Calculations on La₂Zn [I4/mmm, tetragonal] with PBEsol yield an E_form of -0.18 eV/atom.